[r2SCAN+rVV10] bare Al(100) following oxygen adsorption, 12.6 × 10¹⁴ cm⁻² O added, simulation cell with a 1.27 nm² cross-section parallel to the surface (remark: a rebuilt layer, which a real surface needn't reach; from a provisional projection): average O–Al ICOHP of added O bonded to 3 Al = -5.40 eV, average covalent bond order ICOBI between O and Al for newly added O bonded to 3 Al = 0.53